With rev-vdW-DF2, we obtain for a neutral Pd vacancy (14-fold site) in La2Pd5Ge2 [P4/mmm] (36-atom cell) a D(E) averaged from about 0.4 eV below to about 0.4 eV above EF of 0.506 states/eV per atom.
Calculations on MgRh4Al3 [P4/mmm, tetragonal] with HSE yield a D(E) averaged from about 0.4 eV below to about 0.4 eV above EF of 0.139 states/eV per atom.
Calculations on the neutral platinum vacancy (site 2 of 4) in WPt9In2 [P4/mmm, tetragonal] (24-atom cell) with AM05 yield a D(E) averaged from about 0.4 eV below to about 0.4 eV above EF of 0.535 states/eV per atom.
With r²SCAN, we obtain for TiCo2Al2 [I4/mmm, tetragonal] a D(E) averaged from about 0.4 eV below to about 0.4 eV above EF of 0.780 states/eV per atom, a spin polarization around the Fermi energy of -40.79 % and a highest spin magnetic moment among all atomic sites of 1.615 Bohr magnetons.
With r²SCAN+D3(BJ), we obtain for an oxygen-for-nitrogen substitution (site 5 of 6) in HfZr4NbN6 [P3m1, trigonal] (1 in 18) a D(E) averaged from about 0.4 eV below to about 0.4 eV above EF of 0.329 states/eV per atom.
Calculations on a selenium-for-tellurium substitution (next to 3 Ge and 3 Sc) in a sheet of ScGeTe3 (1 in 12) with HSE yield a D(E) averaged from about 0.4 eV below to about 0.4 eV above EF of 0.315 states/eV per atom.
With SG4, we obtain for ordered Ge0.125Si0.875 [R-3m, rhombohedral] a D(E) averaged from about 0.4 eV below to about 0.4 eV above EF of 0.455 states/eV per atom.
Calculations on Ti4CrGa3 [I4/mmm, tetragonal] with r²SCAN yield a D(E) averaged from about 0.4 eV below to about 0.4 eV above EF of 0.727 states/eV per atom.
Calculations on a neutral Zr vacancy in C15 ZrCo2 [Fd-3m] (24-atom cell) with r²SCAN yield a D(E) averaged from about 0.4 eV below to about 0.4 eV above EF of 1.296 states/eV per atom.
Calculations on Sr3Zn3Al [P-1, triclinic] with GGA-PBEsol yield a D(E) averaged from about 0.4 eV below to about 0.4 eV above EF of 0.722 states/eV per atom.
Calculations on the neutral hydrogen interstitial in Ba2Pt3PdZn4 [P-4m2, tetragonal] (30-atom cell) with r²SCAN yield a D(E) averaged from about 0.4 eV below to about 0.4 eV above EF of 0.327 states/eV per atom.
With LDA, we obtain for a neutral sulfur self-interstitial in Hf2ZrNbS8 [Pm, monoclinic] (24-atom cell) a D(E) averaged from about 0.4 eV below to about 0.4 eV above EF of 0.203 states/eV per atom.